Formula, Symmetry, System, Theory, Remark, Result
In2NAs, P3m1, -, r²SCAN, doubtful, phonon-limited in-plane resistivity ρ_ab at 300 K 52.86 μΩ·cm; c-axis electron-phonon resistivity at 300 K 87.56 μΩ·cm; total EPC strength λ 0.264; electronic MFP λ_e (T = 300 K) 11.02 nm
Co2Cd2Ge, P-3m1, -, r²SCAN, without LO-TO splitting, maximum zone-center phonon frequency (no LO-TO splitting) 262 cm⁻¹
In2SeBr4, I4/mmm, -, GGA-PBEsol, -, volume 33 Å³ per atom
LiNbSeO6, R3, -, GGA-PBEsol, doubtful: two programs disagree under PBEsol, hole effective mass (harmonic mean over directions) 2.410 m₀
TlAlF4, P4/mmm, -, LDA, without LO-TO splitting, maximum zone-center phonon frequency (no LO-TO splitting) 678 cm⁻¹
RuZn6, Fm-3m, -, AM05, -, volume 15 Å³ per atom
ordered PbSe0.5S1.5, Fmm2, -, GGA-PBEsol, -, highest Γ-point phonon frequency of the simulation cell 465.4 cm⁻¹
ScAuGe, F-43m, on the lattice of ScAuSn, M06, -, theoretical minimum direct energy gap 1.156 eV